Computed values

| formula | case | functional | remark | initial-state O 1s binding-energy shift (relative to its element's mean in the defect-free film) [eV] | initial-state O 1s binding-energy shift (relative to the same atom without the defect) [eV] |
|---|---|---|---|---|---|
| amorphous In-Ga-Zn oxide (In:Ga:Zn = 5:1:3) | O atom (bonded to 1 In, 1 Ga and 2 Zn; 2.66 Å from the defect) at an O vacancy holding one H (charge +1; as H on metal; the missing O was bonded to 2 In, 1 Ga and 1 Zn; nearest metals Ga at 2.0 Å, In at 2.3 Å, In at 2.5 Å, Zn at 2.5 Å and In at 3.4 Å) | r²SCAN | not checked against measurements; a learned potential made the glass; without the cell's charged background, about 0.2 eV higher per unit of positive charge; with the core hole its sign may differ | 0.59 | 0.15 |